DFT results

We ran PET-OMAD-S (machine-learned potential) on YScAlN₃ (P3m1) (+1.6% uniaxial strain parallel to [11̄00]) and found that its V/N is 11.3 Å3/atom.
We ran r2SCAN meta-GGA on In4AlSb3As2 (Imm2) and found that its V/N is 31.2 Å3/atom.
We ran DFT-LDA on ordered ZnS₀.₅Te₀.₅ (P4̄m2) (+0.8% uniaxial strain parallel to [001]) and found that its V/N is 22.7 Å3/atom.
We ran vdW-DF-C09 on ZnPbAsSb (Cc) and found that its V/N is 29.7 Å3/atom.
We ran HSE06 hybrid DFT on BaLaS2 (C2/m) and found that its V/N is 28.3 Å3/atom.
We ran PET-OMat-S (machine-learned potential) on Na₂ZnSnS₄ (I4̄2m) and found that its V/N is 25.6 Å3/atom.
We ran EAM (force field) on TiTa₄ (R3̄m) (-1.2% (0001) biaxial strain) and found that its V/N is 17.7 Å3/atom.
When In₅AlSb₄As₂ (P3m1) is calculated with HSE06 hybrid DFT, the V/N is 31.8 Å3/atom.